Calculations on GaMe3 adsorbed on hydroxylated bixbyite Y2O3(111), with 3.1 bridging OH per nm² (not dissociated, surface concentration 0.52E14 cm-2) with r²SCAN+rVV10 yield a closest bonding distance of adsorbate C to surface Y of 2.88 Å, a closest bonding distance of adsorbate Ga to surface O of 1.94 Å and a largest adsorption-induced change in Ga-C bond length of 0.093 Å.